Calculated properties

* a-InGaZnO4 (low density, 5.24 g/cc), In atom (bonded to 4 O and 1 H; to 5 O without the defect; 1.81 Å from the defect) at an O vacancy holding one H (charge -1; as H on metal; the missing O was bonded to 1 In and 2 Zn; nearest metals Zn at 1.9 Å, In at 2.4 Å, Zn at 2.8 Å, Ga at 3.2 Å and Ga at 3.4 Å): LAK on r2SCAN geometries (remark: such values missed their lab check, which had only other elements; a learned potential made the glass; metals trap two of the electrons, and in HSE06 such forms are almost never as stable as charge +1) quadrupole coupling C_Q of ¹¹⁵In 362 MHz
* non-crystalline In–Ga–Zn oxide with [In]:[Ga]:[Zn] = 2:1:1, In atom (bonded to 6 O at 2.10 to 2.42 Å), pristine structure from quench run 6: HSE06 on r2SCAN geometries (remark: such values missed their lab check, which had only other elements; a learned potential made the glass; the sign means little, as η is near 1) quadrupole coupling C_Q of ¹¹⁵In -259 MHz